Calculated properties

Crystal; Space group; Theory; Result
MgZn4S4Se; R3m; r²SCAN+D3(BJ); "average ε∞ 5.223; long-wavelength refractive index n∞ averaged over polarisation directions 2.285; birefringence (ne − no) -0.022"
In2B2O4SeS; Cm; r²SCAN+D3(BJ); "average ε∞ 4.326; long-wavelength refractive index n∞ averaged over polarisation directions 2.080"